Calculations on CH₃CH₂O on acac-precovered Ru(0001) (2.5 acac/nm²) (1.59 nm² cell, acac: acetylacetonate) with rev-vdW-DF2 (remark: this method missed its lab check on clean surfaces; an adsorbed state may be short-lived; the clean surface's cell may differ in width) yield a change in adsorption energy from the clean surface (positive if weaker) of 0.32 eV. With RPBE//rev-vdW-DF2, we obtain for SiH3 adsorbed on Ni/Si-terminated NiSi(111) precovered with 1.9 Me-amd per nm² (1.54 nm² cell, Me-amd: N,N'-dimethylacetamidinate) (remark: the same calculation in rev-vdW-DF2 missed its lab check on clean surfaces; the layer rearranges into a higher form than its reference, and a lower one may exist; the search may have missed a lower arrangement of the layer; the clean surface's cell may differ in width) a change in adsorption energy from the clean surface (positive if weaker) of -0.33 eV. Calculations on Rh(C2H4)2(acac) adsorbed on Rh(211) precovered with 1.7 acac per nm² (1.78 nm² cell, acac: acetylacetonate) with r2SCAN+rVV10//rev-vdW-DF2 (remark: the same calculation in rev-vdW-DF2 missed its lab check on clean surfaces; the slab's lower magnetic state isn't used; it binds differently on the clean surface) yield a change in adsorption energy from the clean surface (positive if weaker) of 1.36 eV. Calculations on I-precovered Mo(110) (5.3 I per nm²) with adsorbed HI (1.12 nm² surface supercell) with optB88-vdW//rev-vdW-DF2 (remark: the same calculation in rev-vdW-DF2 missed its lab check on clean surfaces; an adsorbed state may be short-lived) yield a change in adsorption energy from the clean surface (positive if weaker) of 0.36 eV. With rev-vdW-DF2, we obtain for IrCl(CO)3 adsorbed on Ir(111) precovered with 5.8 NH per nm² (1.03 nm² cell) (remark: this method missed its lab check on clean surfaces; a bond is so stretched that an adsorbate may be little more than its pieces; the layer rearranges into a higher form than its reference, and a lower one may exist; it may split as it lands) a change in adsorption energy from the clean surface (positive if weaker) of 0.50 eV. With optB88-vdW//rev-vdW-DF2, we obtain for Cl atom on Cp-precovered (1.9 nm⁻²) Co/Si-terminated CoSi(100) (1.56 nm² surface supercell) (remark: the same calculation in rev-vdW-DF2 missed its lab check on clean surfaces; the clean surface's cell may differ in width) a change in adsorption energy from the clean surface (positive if weaker) of -0.12 eV. Calculations on SiH₃SiH₂SiH₂ on Si-terminated NbSi₂(101̄2) with 5.2 I atoms per nm² preadsorbed (1.53 nm² surface supercell) with RPBE//rev-vdW-DF2 (remark: the same calculation in rev-vdW-DF2 missed its lab check on clean surfaces; the layer rearranges into a higher form than its reference, and a lower one may exist; an adsorbed state may be short-lived) yield a change in adsorption energy from the clean surface (positive if weaker) of 0.71 eV. With rev-vdW-DF2, we obtain for CH4 adsorbed on Al-terminated Al3Ta(110) precovered with 17.9 Ta per nm² (1.4 nm² cell) (remark: this method missed its lab check on clean surfaces; it binds differently on the clean surface) a change in adsorption energy from the clean surface (positive if weaker) of -0.16 eV. With rev-vdW-DF2, we obtain for Cu(Me-amd) adsorbed on Al-terminated θ-CuAl2(001) precovered with 6.8 CH3 per nm² (1.46 nm² cell, Me-amd: N,N'-dimethylacetamidinate) (remark: this method missed its lab check on clean surfaces; the surface itself rearranges; the layer rearranges into a higher form than its reference, and a lower one may exist; an adsorbed state may be short-lived) a change in adsorption energy from the clean surface (positive if weaker) of 0.92 eV. With rev-vdW-DF2, we obtain for MoH2Cp2 adsorbed on Si-terminated tetragonal MoSi2(112) precovered with 3.0 (Cp) per nm² (1.65 nm² surface supercell) (remark: this method missed its lab check on clean surfaces; an adsorbed state may be short-lived; the search may have missed a lower arrangement of the layer; it binds differently on the clean surface) a change in adsorption energy from the clean surface (positive if weaker) of 0.44 eV. Calculations on SiCl4 adsorbed on Si-terminated CoSi2(111) precovered with 0.7 iPr-dad per nm² (1.49 nm² cell, iPr-dad: 1,4-diisopropyl-1,4-diazabutadiene) with r2SCAN+rVV10//rev-vdW-DF2 (remark: the same calculation in rev-vdW-DF2 missed its lab check on clean surfaces; the clean surface's cell may differ in width) yield a change in adsorption energy from the clean surface (positive if weaker) of -0.11 eV.